| Formula | Space group | Theory | Principal component of the electric field gradient at the rhodium site [×10²¹ V/m²] | Rh-site field-gradient asymmetry parameter |
|---|---|---|---|---|
| Mg2Rh | #62 | DFT-r2SCAN | -2.56 | 0.08 |